Computed values

When RuCp2 adsorbed on Ru(0001) is calculated with r²SCAN+rVV10//rev-vdW-DF2 (remark: the same calculation in rev-vdW-DF2 missed its lab check on binding energies), the adsorption Gibbs free energy ΔG_ads(T, p) at T = 200 °C and p = 10 Pa, harmonic approximation is -0.29 eV, the adsorption Gibbs free energy ΔG_ads(T, p) at T = 300 °C and p = 10 Pa, harmonic approximation is -0.05 eV and the adsorption Gibbs free energy ΔG_ads(T, p) at T = 400 °C and p = 10 Pa, harmonic approximation is 0.19 eV.
When benzaldehyde adsorbed on α-cristobalite SiO2(101) with 2.4 OSiMe3 and 2.4 OH per nm² (coverage 0.61 per nm², intact) is calculated with rev-vdW-DF2//r²SCAN+rVV10 (remark: not checked against measurements; distant slab atoms move, so it may depend on the cell's size; one of several forms of this termination; at best metastable, as a reacted form is lower in r2SCAN+rVV10), the ΔE_ads (negative means binding) is -0.74 eV.
We ran PBE0-D3(BJ)//ωB97X-D3(BJ) on the gas-phase ion-pair formation e⁻ + WOCl → WCl⁺ + O⁻ + e⁻ (remark: not checked against measurements) and found that its thermochemical threshold at 0 K is 13.95 eV.
We ran r²SCAN on r²SCAN+rVV10 geometries on an O atom (bonded to C, and to Hf of the surface; one of 2 alike) of intact adsorbed tricarbonyl(2,3-dimethylbutadiene)ruthenium on hydroxylated m-HfO2(-111) with terminal and bridging OH coverages of 2.3 and 2.3 nm⁻² (coverage 0.76 per nm²) and found that its ground-state QTAIM charge of O is -1.21 e, its q_Bader(O) with the core hole (hole charge included) is -0.74 e and its Bader electrons gained by the adsorbate upon core-hole creation (overestimates the charge transfer) is 0.08.
When wurtzite AlN with In on 8.33% of the cation sites ((0001) film at +3% biaxial strain, one quasi-random Al44In4N48 cell) is calculated with r²SCAN+rVV10, the crystal density is 3.587 g/cm^3, the effective polar phonon frequency for E ⊥ c is 604 cm^-1 and the effective polar phonon frequency for E ∥ c is 566 cm^-1.
When a Zn atom (bonded to 4 O; 3.97 Å from the defect) at an O vacancy (charge 0; the missing O was bonded to 1 In, 1 Ga and 1 Zn; nearest metals In at 1.4 Å, Ga at 1.6 Å, Zn at 2.3 Å, Zn at 2.8 Å and Zn at 3.0 Å) in amorphous InGaZnO4 is calculated with HSE06 on r²SCAN geometries (remark: such values missed their lab check; a learned potential made the glass), the C_Q(⁶⁷Zn) is -28.0 MHz.
We ran DFT-LDA on gadolinium-doped wurtzite AlN (16.7% of cation sites) ((0001) film at -1% biaxial strain, one quasi-random Al40Gd8N48 cell, uniform polarization reversal through the layered hexagonal structure) (remark: the same calculation in r2SCAN+rVV10 missed its lab check; real films switch at far lower fields) and found that its Ec (intrinsic, max. path slope, forward) is 38.7 MV/cm and its homogeneous-switching coercive field from the path's steepest slope, backward is 37.8 MV/cm.
We ran HSE06 (partly with r²SCAN force constants) + T-matrix and Boltzmann transport on Mn at an interstitial site in 4H-CSi (4H polytype, charge +1, no free-carrier scattering, averaged over directions) (remark: the same calculation in r2SCAN missed its lab check on dopants that give free carriers; the defect's scattering is probably a little low) and found that its defect concentration for a 10% reduction in lattice thermal conductivity at 300 K is 7e+18 cm⁻³ and its defect concentration for a 50% reduction in lattice thermal conductivity at 300 K is 9.8e+19 cm⁻³.
When a single W adatom on one layer of pseudomorphic Pd on Mo(110) is calculated with transition-state theory on PBEsol with r²SCAN+rVV10's prefactor (remark: not checked against measurements; the adatom is metastable, as it's lower once it enters or rearranges the surface; the added element's arrangement is assumed; the prefactor is assumed, and may be tenfold off), the exchange rate per path with a surface atom at 25 °C is 2.2e+09 s⁻¹, the exchange rate per path with a surface atom at 100 °C is 1.1e+10 s⁻¹, the exchange rate per path with a surface atom at 250 °C is 6.7e+10 s⁻¹ and the exchange rate per path with a surface atom at 400 °C is 1.8e+11 s⁻¹.
We ran rev-vdW-DF2 on *MoO2I2 → *MoOI2 + *O on Mo5Si3(110) (Si-terminated) (remark: this method missed its lab check; it probably has a faster way to split) and found that its energy barrier for the surface reaction from the adsorbed initial state is 0.31 eV and its transition-state level on the energy profile, with the gas-phase reactant as zero is -3.13 eV.
When the polar dissociation of an isolated GeF2(NH2)2 molecule to GeF2(NH2)⁺ and NH2⁻ by electron impact is calculated with PBE0-D3(BJ)//ωB97X-D3(BJ) (remark: not checked against measurements), the thermochemical threshold at 0 K is 11.66 eV.
We ran DFT (PBEsol) on cation-codoped polar orthorhombic ZrO2 containing Al (6.25% of cation sites) and Ta (6.25% of cation sites) (stress-free, one quasi-random Zr28Al2Ta2O64 cell, uniform polarization reversal with the polar and spacer layers swapping roles) (remark: the same calculation in r2SCAN+rVV10 missed its lab check; another path to the same state is lower; real films switch at far lower fields) and found that its Ec (intrinsic, max. path slope, forward) is 11.4 MV/cm and its homogeneous-switching coercive field from the path's steepest slope, backward is 9.9 MV/cm.